{"compound": "TiSi₂(C54)(001), rearranged from the bare surface, at 11.5 adsorbed S per nm²", "system": "reaction 1/2 S2(g) → S(surface), 1.57 nm² slab cell", "method": "rev-vdW-DF2//r²SCAN+rVV10", "remark": "not checked against measurements; a rebuilt layer, which a real surface needn't reach", "mean reaction energy between zero coverage and this coverage [eV]": -2.14, "mean energy of reaction for raising the coverage from 7.7 per nm² to this value [eV]": -1.44}